DFT (r2SCAN) predicts that a Re dopant on an In site in Al3InP4 [P-43m] (ordered alloy) has a Bader charge of the Re atom (defect charge +2) of 0.74 e, a Bader charge of the Re atom (defect charge +1) of 0.67 e, a Bader charge of the Re atom (defect charge 0) of 0.56 e and a Bader charge of the Re atom (defect charge -1) of 0.45 e. DFT (r2SCAN) gives a Re dopant on an Al site in Al7BN8 [Cm] (chemically ordered alloy, 4b site, 4 N neighbors, mean bond length 1.90 Å) (remark: this charge state isn't settled) a Bader charge of the Re atom (defect charge 0) of 1.20 e, a Bader charge of the Re atom (defect charge -2) of 0.18 e and a Bader charge of the Re atom (defect charge -3) of -0.39 e.